DFT results

PdAl2 (Fm-3m, cubic) was studied in r2SCAN meta-GGA, where its lattice parameter a equals 5.902 Å.

Within DFT (PBEsol), Zr4NiZn3 (P4/mmm, tetragonal) is found to have a formation enthalpy of -0.30 eV per atom.

Neutral Ag_{Ti} in TiRuAgAl (I-4m2, tetragonal) (vs. pure elements, 36 atoms/cell) was studied in HSE06 hybrid DFT (remark: doubtful: it includes the strain energy of another functional's geometry), where its formation enthalpy equals 0.40 eV.

Within r2SCAN meta-GGA, BaV2CoO8 (P-3, trigonal) is found to have a magnetic moment per atom of 0.42 Bohr magnetons per atom.

Ba2CaMgCd2P2As2 (Cm, monoclinic) was studied in DFT (PBEsol), where its electron effective mass equals 0.33 m0.

Lu_{In} in rocksalt indium monoselenide (on 1 of 16 sublattice sites) was studied in rev-vdW-DF2, where its density of states N(E) averaged over approximately E_F ± 0.4 eV equals 0.425 states/eV per atom.

Within r²SCAN+D3(BJ), neutral V_{Ca} in Ca2Cu3ZnGe4 (P-4m2, tetragonal) (periodic cell with 30 atoms) is found to have a density of states N(E) averaged over approximately E_F ± 0.4 eV of 0.337 states/eV per atom.

Within PBEsol+DMFT, MgYNi2Ga2 (P-3m1, trigonal) is found to have a calculated band-gap energy of 0.00 eV.

The (100) surface of ScTa2Ru (Immm) (9.5 Å film) was studied in r²SCAN+SOC, where its density of states N(E) averaged over approximately E_F ± 0.2 eV equals 1.011 states/eV per atom.

A (110)-oriented slab of Ti2TaBi (slab thickness of about 12 Å) was studied in r2SCAN meta-GGA, where its calculated band-gap energy equals 0.00 eV.

The (100) surface of Ti2Ru (I4/mmm) (4.6 Å film) was studied in HSE06 hybrid DFT, where its calculated band-gap energy equals 0.00 eV.

Within rev-vdW-DF2, the (110) VIr2Zn surface (P4/mmm, tetragonal) (thickness t = 5.9 Å) (remark: doubtful) is found to have a density of states N(E) averaged over approximately E_F ± 0.2 eV of 0.863 states/eV per atom.

Within rev-vdW-DF2, a (100)-oriented slab of LaRhSb2 (film thickness ~13 Å, plane indexed on the ordered lattice, Lu replacing the outermost La atoms) is found to have a density of states N(E) averaged over approximately E_F ± 0.2 eV of 0.662 states/eV per atom.

Within DFT-LDA, Sc4AsTe3 (I4/mmm, tetragonal) is found to have a density of states N(E) averaged over approximately E_F ± 0.4 eV of 0.626 states/eV per atom.

Within DFT-LDA, the (110) NbNi surface (P4/mmm, tetragonal) (thickness t = 13.4 Å) (remark: doubtful: it includes the strain energy of another functional's geometry) is found to have a surface formation energy of 2.66 J/m2.

Within GAM, a 2D sheet of copper germanate (remark: doubtful) is found to have a calculated largest energy gap near the Fermi level of 0.996 eV.

Within DFT (PBEsol), Ba2Lu2CuAgS6 (Amm2, orthorhombic) is found to have an electron effective mass of 0.60 m0.

the (010) Mg2Zn2S3Te surface (Cm, monoclinic) (thickness t = 4.0 Å) was studied in DFT (PBEsol), where its E_vac − E_VBM equals 6.18 eV.

Nb4Ir5 (I4/mmm, tetragonal) was studied in DFT (PBEsol), where its formation enthalpy equals -0.49 eV per atom.

the (110) CuAu2Te4 surface (C2/m, monoclinic) (thickness t = 7.9 Å) was studied in DFT-LDA, where its workfunction equals 5.13 eV.

Within r2SCAN meta-GGA, the (001) VSnS4 surface (P21/c, monoclinic) (thickness t = 9.3 Å) (remark: doubtful) is found to have an E_vac − E_VBM of 4.97 eV.

The (10-10) surface of La3Pt2CuIn3 (P-62m) (6.7 Å film) was studied in DFT (PBEsol), where its workfunction equals 2.75 eV.

CsHg2TlSe4 (I222, orthorhombic) was studied in r2SCAN meta-GGA (remark: doubtful: two programs disagree under PBEsol), where its spectral reflectance at 589 nm equals 28.47 %, its n at 589 nm equals 3.273 and its 589 nm extinction coefficient equals 0.211.

Tl substituting for Hg (site 1 of 3) in Cd2Hg5Te7 (I-4m2) (1 in 10) was studied in HSE06 hybrid DFT (remark: doubtful), where its substitution energy E_sub equals 0.63 eV.